r²SCAN + Boltzmann transport with a constant relaxation time run on Na2Li5Sn4 in R-3m, r2SCAN structure (remark: this method missed its lab check on Hall coefficients for a constant mean free path; so anisotropic that a polycrystal's value can lie far from the mean; numerically unsure, as it hardly conducts in one direction) finished: low-field Hall coefficient R_0 for H ∥ a at T = 295 K = -1.03 ×10⁻¹⁰ m³/C, ordinary part of the weak-field Hall coefficient at 295 K for H//c (R_H < 0 if electron-like) = -1.98 ×10⁻¹⁰ m³/C, ordinary ⟨R_H⟩ (295 K, B → 0, orientation average) = -1.35 ×10⁻¹⁰ m³/C
r2SCAN meta-GGA run on non-crystalline In–Ga–Zn oxide with [In]:[Ga]:[Zn] = 3:1:1, O atom (neighbours In at 2.01 Å (which has 5 O), In at 2.07 Å (5 O), In at 2.08 Å (6 O); 2.83 Å from the defect) at an O vacancy (charge 0; the missing O was bonded to 3 In; nearest metals In at 1.7 Å, In at 1.8 Å, In at 2.2 Å, In at 3.2 Å and Ga at 3.6 Å) (remark: not checked against measurements; a learned potential made the glass; with the core hole its sign may differ) finished: initial-state O 1s binding energy relative to the average for oxygen in the defect-free film = -0.41 eV, O 1s binding energy shift in the initial-state approximation, relative to the same atom without the defect = 0.26 eV
r2SCAN meta-GGA run on diamond cubic Si in Fd-3m, Au on Si's site next to interstitial O, charge +1, Cs symmetry, atom: the defect's O, with 2 Si as neighbours finished: ∠(Si–O–Si) = 159 degrees
ωB97M-V/SMD//B3LYP-D4 run on aqueous cleavage of the Si-Si bond of Si(OSiH3)(SiH3)(OH)-SiH3 (a cluster model of silicon with oxygen) by OH⁻, 3 further explicit waters, etchant at 1 mol/L, associative path (remark: this method missed its lab check) finished: ΔG(separated reactants → reactant complex) at 25 °C = -18.8 kJ mol⁻¹, first transition-state free energy with respect to infinitely separated reactants (silicon–oxygen bond formation and hydrogen transfer, 25 °C) = 31.7 kJ mol⁻¹, relative Gibbs energy of intermediate 1 (adduct, 25 °C, separated reactants = 0) = -0.2 kJ mol⁻¹, ΔG_TS2 (Si-Si breaking, T = 25 °C, relative to the free reactants) = 0.3 kJ mol⁻¹, Gibbs free energy of the second intermediate (bond cleaved, new group on the central atom) relative to the separated reactants at 25 °C = -24.2 kJ mol⁻¹, free energy of the H-transfer transition state TS3 relative to the isolated reactants at 25 °C = -18.4 kJ mol⁻¹
HSE06 hybrid DFT run on α-germanium telluride in R3m, chromium substituting for germanium (remark: this method missed its lab check) finished: maximum stable charge state = 0.00 e, q_min (lowest stable charge state) = -1 e
optB88-vdW//r²SCAN+rVV10 run on methyl-functionalized amorphous SiO2 (model of SiOCH) with 2.8 Si-CH3/nm² and 1.4 OH/nm², benzoic acid adsorbed, 1.45 nm² cell (remark: not checked against measurements; one patch of a glass that a learned potential made; the slab may have a lower form) finished: molecular ΔE_ads (negative for binding) = -1.05 eV
HSE06 on r²SCAN geometries run on non-crystalline In–Ga–Zn oxide with [In]:[Ga]:[Zn] = 3:1:2, Zn atom (bonded to 4 O; 3.57 Å from the defect) at an O vacancy (charge +2; the missing O was bonded to 2 In and 2 Zn; nearest metals Zn at 1.9 Å, In at 2.2 Å, In at 2.3 Å, Zn at 2.5 Å and In at 3.6 Å) (remark: such values missed their lab check; a learned potential made the glass) finished: C_Q(⁶⁷Zn) = -19.3 MHz
ωB97M-V//ωB97X-D3(BJ) run on gas-phase dissociative electron attachment e⁻ + TMDSO → (CH3)2SiHOSi(CH3)2 + H⁻, parent molecule: 1,1,3,3-tetramethyldisiloxane (remark: not checked against measurements) finished: 0 K thermochemical limit for the reaction = 3.30 eV
transition-state theory on r²SCAN+rVV10 run on hydrogen-passivated (2×1) reconstruction of the germanium (001) surface, outside the reaction site, reaction GeH4(g) → GeH3* + H* (dissociative adsorption; GeH3 goes to the Ge atom and H to the Sn atom) at the two atoms of one dimer (bare Ge and bare Sn), 2.56 nm² cell (remark: this method missed its lab check on barriers) finished: log10 of the gas-surface reaction rate in s⁻¹ per free site at a reactant gas pressure of 1 Torr and 300 °C = -2.3, log10 of the gas-surface reaction rate in s⁻¹ per free site at a reactant gas pressure of 1 Torr and 400 °C = -1.5, log10 of the gas-surface reaction rate in s⁻¹ per free site at a reactant gas pressure of 1 Torr and 500 °C = -0.9, base-10 logarithm of the rate constant (s⁻¹) at 300 °C, with the adsorbed state as the initial state = 4.3, base-10 logarithm of the rate constant (s⁻¹) at 400 °C, with the adsorbed state as the initial state = 5.5, base-10 logarithm of the rate constant (s⁻¹) at 500 °C, with the adsorbed state as the initial state = 6.4
ωB97M-V//ωB97X-D3(BJ) run on gas-phase reaction MoCp2 + Si(NH2)4 → MoH(NHSi(NH2)3)Cp2, second reactant: a molecular model of an amino group; surface modeled: silicon nitride (remark: not checked against measurements) finished: heat of reaction ΔH at 298 K = -48.4 kJ mol⁻¹, reaction Gibbs energy Δ_rG at 100 °C and 1 bar = 23.7 kJ mol⁻¹, reaction Gibbs energy Δ_rG at 200 °C and 1 bar = 43.2 kJ mol⁻¹, reaction Gibbs energy Δ_rG at 300 °C and 1 bar = 62.6 kJ mol⁻¹, reaction Gibbs energy Δ_rG at 400 °C and 1 bar = 81.8 kJ mol⁻¹
rev-vdW-DF2 on r²SCAN+rVV10 geometries run on isolated Cr atom on a suspended pristine 1T-PtSe2 monolayer (remark: not checked against measurements; may not be converged; a trap on the path costs more to leave; assumes that the spin changes freely) finished: barrier to cross the sheet from its landing position = 0.12 eV
DD-RSH-CAM run on Zn4SeS3 in P-43m, antimony substituting for selenium, an ordered alloy finished: Sb–Zn nearest-neighbour bond length for charge -1 = 2.50 Å, displacement of Sb from the lattice site in charge state -1 = 0.01 Å
scalar-relativistic PBE0 run on single gas-phase pair of neutral He and Ta atoms, lowest electronic state found, relative to the separate atoms (remark: not checked against measurements) finished: pair interaction energy at an interatomic distance of 0.1 Å = 9052.8 eV, pair interaction energy at an interatomic distance of 0.125 Å = 6196.2 eV, pair interaction energy at an interatomic distance of 0.15 Å = 4437.6 eV, pair interaction energy at an interatomic distance of 0.2 Å = 2464.2 eV, pair interaction energy at an interatomic distance of 0.25 Å = 1490.8 eV, pair interaction energy at an interatomic distance of 0.3 Å = 969.6 eV
r2SCAN meta-GGA run on non-crystalline In–Ga–Zn oxide with [In]:[Ga]:[Zn] = 1:3:6, Ga atom (neighbours O at 1.83, 1.86, 1.88 and 1.90 Å; nearest metal Zn at 2.94 Å; 4.5 Å from the defect) at an O vacancy (charge +1; the missing O was bonded to 4 Zn; nearest metals Zn at 1.9 Å, Zn at 2.0 Å, Zn at 2.8 Å, Zn at 2.9 Å and Zn at 3.2 Å) (remark: a learned potential made the glass; this form is never the stable one in HSE06) finished: s-orbital spin population in the atom's PAW sphere = 0.002 electrons, atomic p spin population (PAW sphere) = 0.001 electrons, n_d↑ − n_d↓ in the atom's PAW sphere = 0.001 electrons
HSE06 on r²SCAN geometries run on amorphous-phase InGaZnO4, O atom (bonded to 1 In and 2 Zn; 3.43 Å from the defect) at interstitial H (charge +1; as a hydroxyl; nearest metals In at 2.5 Å, Ga at 2.5 Å, Zn at 2.5 Å, In at 2.5 Å and In at 3.0 Å) (remark: such values missed their lab check; a learned potential made the glass) finished: nuclear quadrupole coupling constant C_Q of ¹⁷O = 5.02 MHz
PBEsol ΔSCF on r²SCAN+rVV10 geometries run on amorphous HfO2 surface at a coverage of 6.7 OH per nm², As atom (bonded to 3 H, and to Hf of the surface) of intact adsorbed AsH3, coverage 0.84 per nm² (remark: not checked against measurements; one small patch, and a learned potential made the glass) finished: ΔE_B(As 3d5/2) relative to As bound to 3 H in AsH3(g) = -1.29 eV